Calculated properties

cubic perovskite CsHgF3 (space group Pm-3m) by G0W0@r2SCAN (with r2SCAN's spin-orbit coupling added) => calculated direct bandgap Eg,dir (G0W0 with SOC) 5.67 eV, calculated offset of the smallest direct gap above the band gap in G0W0 with SOC 2.37 eV
Ca3YSb3 (space group Cc, monoclinic) by r2SCAN+rVV10 => cell volume per atom 29.4 Å3/atom
CrWCl6 (space group P2/m, monoclinic) by r2SCAN+U => cell volume per atom 34.7 Å3/atom
VFe2B (space group Fm-3m, cubic) by DFT-PBE => crystal density 7.47 g/cc, formation energy ΔEcp relative to the most competing phases 254 meV atom⁻¹, atomization energy per atom 5.55 eV/atom, DOS at EF 0.08 per eV per atom